Simulation summary

| crystal | space group | system | method | remark | result |
|---|---|---|---|---|---|
| ZnCdTe2 | P-4m2, tetragonal | +1.2% (110) biaxial strain | PBE | - | m_h* (harmonic average over directions) 0.166 mₑ; total energy per atom referenced to zero strain 1.237 meV per atom; average in-plane stress (σ_xx + σ_yy)/2 (tensile > 0) 0.497 GPa |
| GaSe | - | 2D sheet | PBE | - | IP 5.83 eV |
| Sc2Sr2CAs2 | P-6m2, hexagonal | - | PBEsol | doubtful | DOS within ~0.2 eV of E_F 0.209 states/eV per atom |
| InAl4N5 | R-3m, rhombohedral | - | PBE | doubtful: it includes the strain energy of another functional's geometry | formation energy per atom -0.85 eV/atom |